Computed values

## wurtzite AlN (P6₃mc, no. 186), Mg–H defect pair (Mg_Al–Hᵢ), charge -1, spin 1/2, about Cs symmetry, nucleus: Al with 4 N at 1.87 to 1.90 Å, 4.0 Å from the atom with the most spin
r2SCAN on HSE06 geometries results
remark: this charge is never the stable one
quadrupole coupling eQVzz/h of ²⁷Al: 1.95 MHz
net spin on the atom (in its Voronoi cell): 0.010 electrons